DFT results

DFT-r2SCAN run on Al2Se5 (space group I4/m), -2% uniaxial strain along [100] finished: calculated electronic band gap = 1.9 eV
DFT-HSE06 run on ordered Ta₀.₅Nb₀.₅N (space group Pmm2) finished: calculated electronic band gap = 0.9 eV
DFT-r2SCAN run on SnGe3Se2Te2 (space group R3m) finished: calculated electronic band gap = 0.5 eV
MN12-SX run on HfZrS2Se2 (space group Cm), +3% uniaxial strain along [010], other dimensions held finished: calculated electronic band gap = 1.6 eV
HISS+SOC run on Na2HgSiS4 (space group I-42m) finished: calculated electronic band gap = 2.9 eV
DFT-HSE06 run on PbSSeSn (space group R3m) finished: calculated electronic band gap = 0.4 eV
rVV10 run on InSbSe3 (space group Cmc21) finished: calculated electronic band gap = 0.2 eV [experimental value: InSbSe3 (α, orthorhombic): band gap = 1.1 eV]
DFT (LDA) run on Rb2LiAlF6 (space group P-3m1) finished: calculated electronic band gap = 6.6 eV
DFT-HSE06 run on Ba₃O₉Sn₂Ti (space group P3̄m1) finished: calculated electronic band gap = 4.4 eV
GW (G0W0 from HSE06) run on AlBGaP₃ (space group P3m1), +1.5% (0001) biaxial strain, out-of-plane dimension fixed finished: calculated electronic band gap = 2.1 eV
DFT-HSE06 run on ordered ZnSi₀.₇₅Ge₀.₂₅N₂ (space group P1) finished: calculated electronic band gap = 4.6 eV
rMGGAC run on ordered KMg₀.₅Cd₀.₅P (space group P4̄m2), at the lattice parameters of K₂MgCdAs₂ finished: calculated electronic band gap = 1.9 eV
PBEsol+D3(BJ) run on silver nitrate (space group R3̄c), strained +1.5% in shear between [0001] and [112̄0] finished: calculated electronic band gap = 1.6 eV
rMS-RPBEl run on N₃Ti₂Y (space group I4/mmm), under 1.5 GPa pressure finished: calculated electronic band gap = 0.0 eV
OFR2 run on MgNOSc (space group P4/mmm) finished: calculated electronic band gap = 1.0 eV
r²SCAN-L run on LuSbSe (space group I4/mmm) finished: calculated electronic band gap = 0.0 eV
HISS run on Ag2HgGeTe4 (space group I-42m) finished: calculated electronic band gap = 0.6 eV
DFT-HSE06 run on AuPSr₂ (space group R3̄m) finished: calculated electronic band gap = 1.0 eV
rVV10 run on Mo₃S₅Te (space group P3m1) finished: calculated electronic band gap = 0.0 eV
HSEsol+SOC run on Al₂LaPtZn (space group I4mm), at the lattice parameters of SrPtZnAl₂ finished: calculated electronic band gap = 0.0 eV
DFT-HSE06 run on TiZnZr₂ (space group P4/mmm) finished: calculated electronic band gap = 0.0 eV
SCAN+rVV10 run on Se₂Te₂VW (space group P3m1) finished: calculated electronic band gap = 0.0 eV
SOGGA run on As₃Ga₅N₂ (space group Imm2), at the lattice parameters of Ga₅N₂P₃ finished: calculated electronic band gap = 0.0 eV
DFT-HSE06 run on CuHfPSi (space group P4/nmm) finished: calculated electronic band gap = 0.0 eV
DFT-PBEsol run on AuBa₂CuP₂ (space group P6̄m2) finished: calculated electronic band gap = 0.0 eV
HISS run on PdF4 (space group Fdd2), +0.8% biaxial strain in the (001) plane finished: calculated electronic band gap = 4.0 eV
DFT-HSE06 run on Mo₄Nb₃V (space group P4/mmm) finished: calculated electronic band gap = 0.0 eV
SG4 run on Ba₂BrCClN₂ (space group Cm) finished: calculated electronic band gap = 4.1 eV
DFT-PBEsol run on H₂O₂ScY (space group P4̄m2) finished: calculated electronic band gap = 2.9 eV
HSEsol run on Y2SnS (space group R-3m), on the lattice of Y2GeS finished: calculated electronic band gap = 0.0 eV
DFT-r2SCAN run on CoCuPt (space group P4/nmm) finished: calculated electronic band gap = 0.0 eV
DFT-r2SCAN run on KAgCdSeS (space group P-1) finished: calculated electronic band gap = 2.2 eV